Within hybrid DFT (HSE06), Pb4SSe2Te (R3m, no. 160) is found to have an enthalpy of formation of -0.55 eV atom⁻¹. NaP3O8 (C2/m, no. 12) was studied in DFT (r2SCAN), where its absorption edge at α = 10 μm⁻¹ equals 7.432 eV, its power reflection coefficient at 589 nm equals 5.895 %, its RI at 589 nm equals 1.641, its 589 nm extinction coefficient equals 0.000, its RI at 193 nm equals 1.859 and its 193 nm extinction coefficient equals 0.051. Zn2SSe (Cm) was studied in MS2, where its effective mass of electrons equals 0.16 m_0. Within N12, ZnV2O (Cmcm, no. 63) (remark: doubtful: it includes the strain energy of another functional's geometry) is found to have an enthalpy of formation of -0.94 eV atom⁻¹.